DFT results

Formula, Case, Functional, Remark, "Change in ionization potential relative to the bare film (from the bulk VBM, averaged over both surfaces) [eV]"
a free-standing (110) film of 6 cation layers cut from tetragonal (P42/nmc) Hf0.5Zr0.5O2, "indexed on a 3.6 × 3.6 × 5.2 Å cell, Hf and Zr in alternate planes, with 2 H2O taken up on each face per 26 Å² cell", HSE06 on r2SCAN+rVV10 geometries, not checked against measurements; the bare film is only metastable; it may have no barrier to the lower form; sensitive to the arrangement of H; only metastable, -2.15
unsupported (0001)-oriented slab of 4 cation layers from the P-3m1 hexagonal polymorph of La2O3, "indexed on a 3.9 × 3.9 × 6.1 Å cell, 2×2 cell, with 1 H2O taken up on each face per 53 Å² cell", one-shot HSE06 on r2SCAN+rVV10 orbitals and geometries, not checked against measurements; it may have no barrier to the lower form; sensitive to the arrangement of H; only metastable, -0.61